Simulation summary

At the r²SCAN+D4+SOC level, Ba₄ZnAu (space group #123) shows a DOS within ~0.4 eV of EF of 1.193 states/eV per atom.